First-principles data

* MnP-type PtGe (Pnma, No. 62), -2% uniaxial strain along [010]: PBE maximum first-shell bond length around platinum 3.024 Å, ⟨ε⊥⟩ 0.769 %
* ReNbS4 (P-6m2, No. 187): r2SCAN (remark: doubtful: it includes the strain energy of another functional's geometry) ΔEf -0.8 eV atom⁻¹
* ordered Sr0.5Ba0.5PbS3 (I-42m, No. 121): PBEsol lattice parameter a 6.921 Å, unit-cell edge length c 11.60 Å, theoretical density 4.969 g/cm³, average distance from each atom to its closest neighbor 2.601 Å, minimum first-shell coordination distance d_min of Ba 3.168 Å, maximum first-shell bond length around barium 3.461 Å
* Co2Mg9Ca (P6/mmm, No. 191): PBE calculated band gap 0.0 eV